DFT results

*CH3CH + *O → *CH3C + *OH on Pt(111) / r²SCAN+rVV10//rev-vdW-DF2 (remark: not checked against measurements) / reaction energy relative to isolated adsorbed species, without coadsorbate interactions -0.81 eV